Simulation summary

Si substituting for Co at the coincidence interface of Si-terminated CoSi2(111) with Ta-terminated WC-type TaN(0001) (one antisite atom per 0.86 nm², 7:12 coincidence of surface cells, 10.9° rotation, TaN strained by -2.2% and -2.2%) was studied in r²SCAN (remark: this method missed its lab check; an idealized interface, with no sites tried inside the TaN; the conductor would break within itself first), where its Rice–Wang strengthening energy per antisite atom on the TaN fracture surface (positive if strengthening, negative if embrittling) equals -0.58 eV and its change in work of separation normalised per unit area, antisite on the TaN fracture surface equals -0.11 J m⁻². Si in place of Co at the CoSi(001) (B20) / TiN(111) (Ti-terminated) coincidence interface (one antisite atom per 1.15 nm², 6:15 coincidence of surface cells, 0° rotation, TiN strained by 1.5% and -2.4%) was studied in r²SCAN (remark: this method missed its lab check; an idealized interface, with no sites tried inside the TiN; r2SCAN probably overstates its magnetism; the host has moments that may be an artifact; the interface was relaxed in a higher electronic state; the conductor would break within itself first), where its Rice–Wang strengthening energy per antisite atom on the TiN fracture surface (positive if strengthening, negative if embrittling) equals -0.61 eV and its change in work of separation normalised per unit area, antisite on the TiN fracture surface equals -0.08 J m⁻².